First-principles data

At the DFT (PBEsol) level, triclinic In2AlGaS6 (space group No. 1) shows a cell volume per atom of 23 Å3/atom.
According to DFT (r2SCAN), monoclinic Cu2Al (space group No. 11) (remark: without LO-TO splitting) has a top zone-centre optical mode of 333 cm-1.
According to hybrid DFT (HSE06), rhombohedral Ag2InSnSb2 (space group No. 160) (remark: without LO-TO splitting) has a top zone-centre optical mode of 133 cm-1.
According to DFT (PBEsol), orthorhombic Na2CuAs (space group No. 63) (-2% uniaxial deformation along [001]) (remark: without LO-TO splitting) has a top zone-centre optical mode of 301 cm-1.
According to DFT (PBEsol), hexagonal Sc4C2SSe (space group No. 187) (remark: without LO-TO splitting) has a top zone-centre optical mode of 580 cm-1.
At the hybrid DFT (HSE06) level, orthorhombic ZrHfN2 (space group No. 59) shows a density of states N(E) averaged over approximately EF ± 0.2 eV of 0.255 states/eV per atom.
According to DFT (PBEsol), monoclinic PbMgZn2Se2Te2 (space group No. 8) has a compression modulus of 47 GPa.
According to PET-MAD-S 1.6 (machine-learned potential), γ-magnesium orthosilicate (+1.5% uniaxial deformation along [111]) has a ΔE vs. the undeformed cell of 2.186 meV atom⁻¹ and a σ_uniaxial (tensile > 0) of 4.946 GPa.
At the hybrid DFT (HSE06) level, orthorhombic Li2GeSe3 (space group No. 44) (under biaxial strain of +2% in the (001) plane, other dimensions fixed) shows a lowest zone-center optical phonon frequency (negative if imaginary) of 58.37 cm-1.
At the DFT (PBEsol) level, monoclinic Cu2Ga4As2SeS3 (space group No. 5) shows a transverse acoustic velocity vT in polycrystalline form of 2.717 km s⁻¹ and an elastic-constant Debye temperature TD of 331.2 K.
At the DFT (r2SCAN) level, TaNbWMo3 (space group Pm) shows a bulk resistivity at room temperature of 4 micro-ohm cm.
According to rVV10, InGaTe2 (space group P3m1) has a cell volume per atom of 34 Å3/atom.